## samarium silver germanide (SmAg2Ge2) in I4/mmm
r2SCAN-L results
net spin moment: 1.13 μB/atom